crystal, theory, log10 of the forward rate constant in s⁻¹ (200 °C), log10 of the forward rate constant in s⁻¹ (300 °C), log10 of the forward rate constant in s⁻¹ (400 °C), "log10 of the backward rate constant in s⁻¹ (300 °C, per site at unit coverages)"
splitting of chemisorbed AlCl₃I into adsorbed AlCl₂I and a chlorine adatom on Al-terminated Al₃Ta(110), harmonic transition-state theory on RPBE//rev-vdW-DF2, 4.7, 6.1, 7.1, 0.5